Calculated properties

| Crystal | Case | Method | Remark | Result |
|---|---|---|---|---|
| hydroxylated wurtzite ZnO(0001), with 5.6 bridging OH per nm² | surface Zn atom (bonded to 4 O; 1.3 Å below the adsorbate-free surface's top heavy atom; one of 4 alike) beside reacted InMe3 (split into C2H6In (on O) and CH3 (on Zn)), coverage 0.92 per nm² | r2SCAN ΔSCF on r2SCAN+rVV10 geometries | its lab check passed, but had no case like this; the slab has an unscreened polarization field; the slab's own field lowers the top's lines by roughly 0.2 eV against the substrate's; its calibration, in a metal, may not carry over; other products may be lower | Zn 2p3/2 core ionization energy (relative to the vacuum level of the surface with no adsorbate, calibrated using one experimental peak) 1024.52 eV |
| a-HfO₂-coated a-In₃GaZn₂O₈ | mean line of the regular Zn atoms inside the amorphous In3GaZn2O8 in a stack | PBEsol ΔSCF on HSE06 geometries | one small model of the interface | Zn 2p3/2 core-electron binding energy (CEBE) relative to E_v of amorphous In₃GaZn₂O₈, after one-point calibration to experiment 1019.96 eV |
| clean amorphous InGaZnO₄ | surface Zn atom (bonded to 2 O, and to Ru of the adsorbate; 0.9 Å below the adsorbate-free surface's top heavy atom) beside intact adsorbed Ru(EtCp)2, surface coverage 0.86 nm⁻² | r2SCAN ΔSCF on r2SCAN+rVV10 geometries | its lab check passed, but had no case like this; one small patch, and a learned potential made the glass; its calibration, in a metal, may not carry over; a bond of the surface opens | Zn 2p3/2 core ionization energy (relative to the vacuum level of the surface with no adsorbate, calibrated using one experimental peak) 1027.60 eV |
| adsorbate-free Cu(111) | Zn atom (in ClZn; bonded to Cl, and to 3 Cu of the surface) of reacted ZnCl2 (split into ClZn (on Cu) and Cl (on Cu)), surface coverage 1.14 nm⁻² | r2SCAN ΔSCF on r2SCAN+rVV10 geometries | its lab check passed, but had no case like this; its calibration, in a metal, may not carry over; other products may be lower | Zn 2p3/2 core-electron binding energy (CEBE) from E_F on a scale anchored to one measured line 1021.40 eV |